Computed values

| formula | space group | functional | result |
|---|---|---|---|
| Ir1 P1 Sb1 | P21/c, no. 14 | hybrid DFT (HSE06) | theoretical E_g^dir 1.49 eV; theoretical energy gap including spin-orbit interaction 1.40 eV; theoretical min. direct gap (incl. SOC) 1.40 eV |
| Ge3 Ir4 Si1 Y2 | P-4m2, no. 115 | DFT (r2SCAN) | N(E_F) 0.47 per eV per atom |